First-principles data

formula	symmetry	system	method	remark	result
tetragonal YAu₃P	I4mm	-	DFT (LDA)	-	N(E) within ~0.2 eV of E_F 0.312 states/eV per atom
orthorhombic MgCuAl	Imma	at 15 GPa	PET-OMAD-S (machine-learned potential)	-	cell volume per atom 13.5 A^3/atom
trigonal CaYNi₂As₂	P-3m1	-	DFT (r2SCAN)	-	lattice parameter along the a axis 4.009 angstrom; c lattice constant 8.065 angstrom; crystal density 5.861 g/cc; average nearest-neighbour interatomic distance 2.560 angstrom
tetragonal Cs₂YbCl₄	I4/mmm	at 1.5 GPa	HSE06+BSE	doubtful: the result may have an error that comes from the set-up or the analysis	first bright exciton energy E_X 1.841 eV
orthorhombic Rb₃K₃Te₂F₂	Fmmm	-	PET-MAD-S 1.6 (machine-learned potential)	-	modulus of rigidity (Hill average) 13.35 GPa; isotropic Young's modulus in the Voigt–Reuss–Hill (VRH) scheme 33.33 GPa; ω_max(Γ) of the simulation cell 237.1 cm⁻¹; mixing enthalpy with respect to Pm-3m Rb₃TeF and Pm-3m K₃TeF 9.161 meV/atom; VRH Poisson's ratio 0.248; isotropic aggregate V_P 3.346 km s⁻¹
orthorhombic Ti₂IrSi₅	C222	-	DFT-PBEsol	-	N(E) within ~0.2 eV of E_F 0.476 states/eV per atom; modulus of rigidity (Hill average) 81.81 GPa; isotropic Young's modulus in the Voigt–Reuss–Hill (VRH) scheme 211.6 GPa; VRH Poisson's ratio 0.293; isotropic aggregate V_P 6.516 km s⁻¹; v_t (polycrystal) 3.523 km s⁻¹
tetragonal Y₃O₄Br	P4/mmm	-	MACE-MPA-0 (machine-learned potential)	doubtful: the cell is unstable against strain in DFT	C11 187.4 GPa; C12 58.40 GPa; C13 13.79 GPa; C33 77.37 GPa; C44 -9.98 GPa
NiSbO2	C2221	-	PBEsol+DMFT	-	largest paramagnetic-state d-shell local moment at long times 0.921 μB; max. d-shell μ_inst 1.049 μB
cubic Cs₂KAlH₆	Fm-3m	-	DFT-PBEsol	-	cell volume per atom 16.6 A^3/atom
cubic Ti₆GaSb	Pm-3	-	WC	-	N(E) within ~0.2 eV of E_F 1.526 states/eV per atom
monoclinic CsLiH₄N₂	Pm	-	HSE12	-	calculated bandgap energy 4.07 eV
CaPdH4	Immm	-	DFT (r2SCAN)	-	cell volume per atom 10.8 A^3/atom
LaScS2	R3m	-	PET-OMat-S (machine-learned potential)	-	C44 62.40 GPa; VRH Poisson's ratio 0.259; isotropic aggregate V_P 5.581 km s⁻¹; v_t (polycrystal) 3.181 km s⁻¹; θ_D^el 377.7 K
monoclinic Ga₂In₂Te₅Se	Cm	-	DFT (LDA)	-	calculated lowest direct bandgap 0.236 eV
Na2LaYTe4	P2/m	-	DFT-PBEsol	doubtful	static ε_r 15.7
Ru3Si	Fm-3m	-	BLYP	-	calculated bandgap energy 0.00 eV
AlSbO4	P21	-	DFT-PBEsol	-	cell volume per atom 19.4 A^3/atom
orthorhombic IrGa	Pnma	-	rSCAN	-	calculated bandgap energy 0.00 eV
In4GaAsSb4	Imm2	-2.4% biaxial strain in the (001) plane	DFT (r2SCAN)	-	cell volume per atom 31.7 A^3/atom
orthorhombic NbP₂	Immm	-	r2SCAN+rVV10	-	cell volume per atom 16.2 A^3/atom
trigonal Cd₃Zn₃S₂Se₄	P3m1	-	DFT (r2SCAN)	-	crystal density 5.141 g/cc; average nearest-neighbour interatomic distance 2.480 angstrom; lattice parameter along the a axis 4.089 angstrom; c lattice constant 20.37 angstrom; mean distance d_avg of the 4 nearest atoms from the Zn site 2.469 angstrom
tetragonal CuScSe₂	I-42d	-	PET-OMat-S (machine-learned potential)	-	modulus of rigidity (Hill average) 9.58 GPa; isotropic Young's modulus in the Voigt–Reuss–Hill (VRH) scheme 27.24 GPa; C11 65.38 GPa; C12 51.58 GPa; C13 54.53 GPa; C33 72.03 GPa
monoclinic In₂Ga₂AsSb₃	Pm	-	DFT (LDA)	doubtful: it includes the strain energy of another functional's geometry	formation energy -0.09 eV atom⁻¹
monoclinic PtMnTe₄	P2/m	-	r2SCAN+rVV10	not the ground state	magnetization M 0.56 μB per atom